DFT results

Formula & Symmetry & experiment & Method & Calculated band gap [eV] \\
\hline
NiIn2S4 & Imma & - & r2SCAN & 1.24 \\
Zn(OTf)2 (ZnC2S2O6F6) & R-3 & - & r2SCAN+rVV10 & 6.69 \\
manganese dinitrate (Mn(NO3)2) & Pa-3 & - & r2SCAN+U & 3.12 \\
Na2Al(OH)4Cl & P4/nmm & - & r2SCAN & 5.36 \\
O3-sodium cobalt oxide & - & - & r2SCAN+U & 2.76 \\
stannite copper cadmium germanium sulfide & - & Cu2CdGeS4 (orthorhombic, Pmn21): band gap 2.05 eV & r2SCAN & 0.76 \\
Na5OsO6 & C2/m & - & r2SCAN & 0.21 \\
Ti2V3C4 & C2/m & - & r2SCAN & 0.00 \\